First-principles data

[PBEsol on rescaled r2SCAN geometries] Cu [Fm-3m], H-H pair (interstitial H), 108-site supercell (remark: not checked against measurements): binding energy (of the most stable configuration found, positive if they attract) = 0.006 eV